Calculated properties

| Formula | System | Method | Remark | Lowest segregation energy, referenced to a substitutional site in bulk Rh (negative values favour segregation) [eV] |
|---|---|---|---|---|
| Ti in the symmetric tilt Σ3(111)/[1-10] GB of fcc Rh | one solute atom per 0.75 nm² | DFT-r2SCAN | this method missed its lab check | -0.10 |